Compound  Space group  Method  Cell volume per atom [Å3/atom]
Ti₂Te  I4/mmm, no. 139  MS2  17.8
hR24-WB₃  -  r²SCAN  9.1